| compound | symmetry | method | remark | result |
|---|---|---|---|---|
| monoclinic titanium oxide Ti5O | C2/c, no. 15 | DFT-r2SCAN | - | real part of the relative permittivity at 633 nm 2.5; ε2 at 633 nm 26 |
| tetragonal iron cobalt germanide FeCoGe4 | I4/mcm, no. 140 | DFT-r2SCAN | - | net spin moment 0.00 μ_B/atom |
| cubic Ti-Mo-Ni compound Ti2MoNi | Fm-3m, no. 225 | DFT-r2SCAN | - | bulk modulus B0 179 GPa |
| cubic Sr-La-In compound SrLaIn4 | F-43m, no. 216 | DFT-r2SCAN | - | abs. cross section per particle volume (small sphere in water, 400–700 nm) 14 μm²/μm³; abs. cross section per particle volume (small sphere in water, 700–1350 nm) 4.3 μm²/μm³ |
| monoclinic potassium sodium iron bromide KNaFeBr4 | P2_1, no. 4 | r²SCAN+U+rVV10 shifted to the HSE06 gap | - | lowest photon energy with direct absorption coefficient α_dir ≥ 1 μm⁻¹ 3.80 eV; calculated absorption onset relative to the band gap 0.18 eV; lowest photon energy with direct absorption coefficient α_dir ≥ 10 μm⁻¹ 4.87 eV; linear absorption coefficient (direct transitions, 589 nm) 0.00 per μm; ideal PCE at 0.5 μm absorber thickness (direct transitions only) 0.4 % |
| tetragonal Ba-Au-Zn-Al compound Ba2AuZn3Al4 | P-4m2, no. 115 | DFT-r2SCAN | - | number of 5p electrons per barium atom in filled states 6.0; centroid of the occupied Ba 5p PDOS (EF = 0) -13.26 eV; number of 5d electrons per gold atom in filled states 9.6; centroid of the occupied Au 5d PDOS (EF = 0) -5.15 eV; number of 3d electrons per zinc atom in filled states 10; centroid of the occupied Zn 3d PDOS (EF = 0) -7.34 eV |
| rhombohedral magnesium bromide | R-3m, no. 166 | r²SCAN+rVV10 | - | mh* (ab plane) 4.7 mₑ; mh* along c 0.54 mₑ |
| hexagonal As3Co6MgP | P-6m2, no. 187 | DFT-r2SCAN | - | ρλ along the worst axis 102 ×10⁻¹⁶ Ω m² |
| BaIrO2 | Cmcm | DFT-r2SCAN | - | EFG Vzz (Ba) -14.2 ×10²¹ V/m²; Ba quadrupolar asymmetry parameter ηQ 0.92; magnitude of the Ba quadrupole coupling constant 81.3 MHz; highest nuclear quadrupole resonance frequency of barium 46.0 MHz; EFG Vzz (O) -8.60 ×10²¹ V/m²; O quadrupolar asymmetry parameter ηQ 0.22 |
| trigonal BaO6SiTe | P-31c, no. 163 | DFT-r2SCAN | - | calculated smallest valence-to-conduction band separation at the same k-point 4.38 eV; calculated SOC-corrected band gap 4.22 eV |
| Ce6Mg23C | Fm-3m | DFT-r2SCAN | - | reflectivity (450 nm) 66 %; reflectivity (550 nm) 62 %; reflectivity (633 nm) 65 %; reflectivity (650 nm) 66 % |
| BaGeP | P21/m | r²SCAN+rVV10 | metallic, and in good metals electrons carry most of the heat | Pugh's ratio B/G 2.29; longitudinal sound velocity 3.62 km s⁻¹; vt 1.90 km s⁻¹; average sound velocity 2.13 km s⁻¹; Debye temperature 205 K; κ_min 0.43 W/(m K) |
| orthorhombic La-Pd-Ga compound LaPd2Ga | Pnma, no. 62 | DFT-r2SCAN | - | abs. cross section per particle volume (small sphere in water, 400–700 nm) 17 μm²/μm³; abs. cross section per particle volume (small sphere in water, 700–1350 nm) 5.5 μm²/μm³ |
| monoclinic LiN7P4 | C2/c, no. 15 | DFT-r2SCAN | - | mh* along c 0.50 mₑ |
| triclinic Ag2Rb2SSe3Zr | P1, no. 1 | DFT-r2SCAN | - | r2SCAN band gap before spin-orbit correction 2.22 eV |
| monoclinic La-Pd-Al compound LaPdAl11 | C2/m, no. 12 | DFT-r2SCAN | - | E_f -0.28 eV per atom |
| CmO2 | Fm-3m | DFT-r2SCAN | - | formation energy per atom including spin-orbit coupling -3.079 eV per atom; D(EF) with spin-orbit interaction 0.60 per eV per atom |
| NaGeSe2 | P2/m | r²SCAN+rVV10 | - | valence-band separation Ev1 − Ev2 0.03 eV |
| orthorhombic C6H7BrO3 | P2_12_12_1, no. 19 | r²SCAN+rVV10 | - | ⟨V_Bader⟩(C) 8.2 Å3; ⟨V_Bader⟩(H) 5.0 Å3; ⟨V_Bader⟩(O) 15.4 Å3; ⟨V_Bader⟩(Br) 33.7 Å3 |
| monoclinic Ta-Rh-Pt compound Ta4RhPt3 | C2/m, no. 12 | DFT-r2SCAN | - | EFG Vzz (Rh) -5.60 ×10²¹ V/m²; Rh quadrupolar asymmetry parameter ηQ 0.00 |
| Li3Mg4Cu | P4/mmm | DFT-r2SCAN | - | number of 3d electrons per copper atom in filled states 9.9; centroid of the occupied Cu 3d PDOS (EF = 0) -3.08 eV |
| monoclinic Y-Pd-Cu compound Y3Pd2Cu4 | C2/m, no. 12 | DFT-r2SCAN | - | width of the energy range where the principal components of Re ε differ in sign 0.00 eV; average interband contribution to Im(ε) in the 800–2500 nm range 35 |
| TiSbS3 | Pnma | r²SCAN+rVV10 | - | partial DOS of Ti 3d states at EF per eV and Ti atom 0.73; partial DOS of Sb 5s states at EF per eV and Sb atom 0.004; partial DOS of Sb 5p states at EF per eV and Sb atom 0.077; partial DOS of S 3p states at EF per eV and S atom 0.038 |
| monoclinic thallium terbium erbium selenide Tl3Tb2ErSe6 | C2/m, no. 12 | DFT-HSE06 | 4f levels left out | calculated smallest valence-to-conduction band separation at the same k-point 2.21 eV; calculated SOC-corrected band gap 1.62 eV; calculated minimum direct band gap with spin-orbit coupling 1.98 eV |
| monoclinic thallium titanium sulfide Tl4TiS4 | P2_1/c, no. 14 | r²SCAN+rVV10 shifted to the HSE06 gap | - | lowest photon energy with direct absorption coefficient α_dir ≥ 1 μm⁻¹ 3.00 eV; calculated absorption onset relative to the band gap 0.06 eV; lowest photon energy with direct absorption coefficient α_dir ≥ 10 μm⁻¹ 3.14 eV; linear absorption coefficient (direct transitions, 589 nm) 0.00 per μm; ideal PCE at 0.5 μm absorber thickness (direct transitions only) 4.6 % |
| trigonal cesium yttrium zinc chloride CsYZnCl6 | P312, no. 149 | DFT-HSE06 | - | calculated E_gap 5.85 eV |
| orthorhombic Sc-Co-Pt compound Sc4Co3Pt | Pmmm, no. 47 | DFT-r2SCAN | - | interband contribution to ε2 at 3 eV 16; interband contribution to ε2 at 5 eV 9.5 |
| VCl2F | C2/m | r²SCAN+U+rVV10 | - | E_f -2.07 eV per atom |
| AcAlF6 | R-3m | DFT-r2SCAN | - | EFG Vzz (Al) -0.39 ×10²¹ V/m²; Al quadrupolar asymmetry parameter ηQ 0.00; magnitude of the Al quadrupole coupling constant 1.39 MHz; highest nuclear quadrupole resonance frequency of aluminum 0.418 MHz; EFG Vzz (Ac) 9.84 ×10²¹ V/m²; Ac quadrupolar asymmetry parameter ηQ 0.00 |
| antiperovskite INa3O | - | DFT-r2SCAN | - | number of 2p electrons per oxygen atom in filled states 5.4; mean energy of the filled oxygen 2p states measured from the valence band edge -0.28 eV; number of 5p electrons per iodine atom in filled states 5.6; mean energy of the filled iodine 5p states measured from the valence band edge -3.07 eV |
| tetragonal Mn-Pt-Cu compound MnPt9Cu2 | P4/mmm, no. 123 | DFT-r2SCAN | - | net spin moment 0.00 μ_B/atom |
| tetragonal Cl5FRb2Tc | I4mm, no. 107 | r²SCAN+rVV10 | - | magnitude of the Tc quadrupole coupling constant 14.4 MHz; highest nuclear quadrupole resonance frequency of technetium 2.39 MHz; EFG Vzz (F) 10.8 ×10²¹ V/m²; F quadrupolar asymmetry parameter ηQ 0.00 |